DFT results

Crystal; Space group; Method; Fermi-level density of states [per eV per atom]
Sr5CaAu6; Immm; r²SCAN; 0.68